First-principles data

Formula & Symmetry & Functional & Calculated QP gap E$_{g}$ (G₀W₀, no e–h interaction) [eV] \\
\hline
BeCaSiO$_{4}$ & P$\bar{1}$ & G₀W₀@r²SCAN, before the exciton & 8.68 \\
WCaBa$_{2}$O$_{6}$ & I4/m & G₀W₀@r²SCAN, before the exciton & 4.75 \\
Be$_{3}$SrO$_{4}$ & P$\bar{6}$2c & G₀W₀@r²SCAN, before the exciton & 6.78 \\
ordered GaSe$_{0.5}$S$_{0.5}$ & P6$_{3}$mc & G₀W₀@r²SCAN, before the exciton & 2.54 \\
InZn$_{2}$LiSe$_{4}$ & P$\bar{4}$2m & G₀W₀@r²SCAN, before the exciton & 2.59 \\
CaBe2N2 & I4/mcm & G₀W₀@r²SCAN, before the exciton & 3.42 \\
InLuN$_{2}$ & R$\bar{3}$m & G₀W₀@r²SCAN, before the exciton & 2.44 \\
SnZrCl$_{6}$ & P31c & G₀W₀@r²SCAN, before the exciton & 4.96 \\
monazite-type SrSeO$_{4}$ & - & G₀W₀@r²SCAN, before the exciton & 7.38 \\
H$_{7}$O$_{17}$K$_{3}$S$_{4}$ & P1 & G₀W₀@r²SCAN, before the exciton & 9.60 \\
BaLiH$_{3}$ & Pm$\bar{3}$m & G₀W₀@r²SCAN, before the exciton & 4.26 \\
Ca7NbSi2N9 & P21/m & G₀W₀@r²SCAN, before the exciton & 3.66 \\
MgAl2H8 & C2/m & G₀W₀@r²SCAN, before the exciton & 5.63 \\
AlNa$_{3}$As$_{2}$ & Ibam & G₀W₀@r²SCAN, before the exciton & 2.09 \\
ordered K$_{0.5}$Li$_{1.5}$S & P4/nmm & G₀W₀@r²SCAN, before the exciton & 5.65 \\
CuLiO & I4/mmm & G₀W₀@r²SCAN, before the exciton & 1.84 \\
Al$_{3}$AgS$_{5}$ & P1 & G₀W₀@r²SCAN, before the exciton & 4.17 \\
CaF$_{2}$·6H$_{2}$O & R$\bar{3}$ & G₀W₀@r²SCAN, before the exciton & 10.02 \\
Cs$_{3}$PO$_{4}$ & P2$_{1}$/m & G₀W₀@r²SCAN, before the exciton & 6.55 \\
NbIn$_{2}$KS$_{4}$ & I$\bar{4}$2m & G₀W₀@r²SCAN, before the exciton & 2.78 \\
BaSi$_{6}$ON$_{8}$ & Imm2 & G₀W₀@r²SCAN, before the exciton & 6.43 \\
NbICl$_{3}$ & Imm2 & G₀W₀@r²SCAN, before the exciton & 1.27 \\
AlCs$_{3}$O$_{3}$ & C2/m & G₀W₀@r²SCAN, before the exciton & 5.10 \\
alpha-AlPO$_{4}$ & - & G₀W₀@r²SCAN, before the exciton & 9.71 \\
Ba3Ge2O4Te3 & R3m & G₀W₀@r²SCAN, before the exciton & 3.09 \\
PbCO$_{3}$ & P2$_{1}$3 & G₀W₀@r²SCAN, before the exciton & 6.71 \\
TiP$_{2}$O$_{6}$ & R$\bar{3}$ & G₀W₀@r²SCAN, before the exciton & 4.70 \\
Mg$_{2}$Na$_{3}$PBr$_{4}$ & R$\bar{3}$m & G₀W₀@r²SCAN, before the exciton & 4.13 \\
Cs$_3$S$_4$Ta & I-43m, cubic & G₀W₀@r²SCAN, before the exciton & 4.67 \\
TaNa$_{2}$CsS$_{4}$ & I$\bar{4}$2m & G₀W₀@r²SCAN, before the exciton & 4.57 \\
Al$_{3}$LiK$_{2}$F$_{12}$ & R$\bar{3}$m & G₀W₀@r²SCAN, before the exciton & 11.95 \\
Na$_{3}$Nb$_{3}$O$_{12}$B$_{2}$ & P31m & G₀W₀@r²SCAN, before the exciton & 4.83 \\